Simulation summary

With PET-MAD-S 1.6 (machine-learned potential), we obtain for TiTaNbN3 in #25 (+2% axial strain in the [001] direction) an average volume per atom of 10.6 A^3/atom.

With GGA-PBEsol, we obtain for CdGePAs in R3m (-2% uniaxial strain along [0001]) an average volume per atom of 24.0 A^3/atom.

With optB88-vdW, we obtain for InGa3SeS3 in P3m1 an average volume per atom of 24.6 A^3/atom.

With PET-OMat-S (machine-learned potential), we obtain for Nb2Zr2N3 in #139 (+3.6% axial strain in the [110] direction) an average volume per atom of 13.1 A^3/atom.

Calculations on ordered Ge1.5Si1.5N4 in #5 (under biaxial strain of +1.5% in the (100) plane) with PET-OMAD-S (machine-learned potential) yield an average volume per atom of 10.6 A^3/atom.

With MEAM (force field), we obtain for NiCu in #65 an average volume per atom of 11.4 A^3/atom.

With EAM (force field), we obtain for Fe3Pt2Ni3 in #47 (under biaxial strain of -1% in the (010) plane) an average volume per atom of 11.6 A^3/atom.

With PET-MAD-S 1.6 (machine-learned potential), we obtain for Zr3NbTi4Si8 in #25 (under biaxial strain of +1.6% in the (010) plane) an average volume per atom of 16.5 A^3/atom.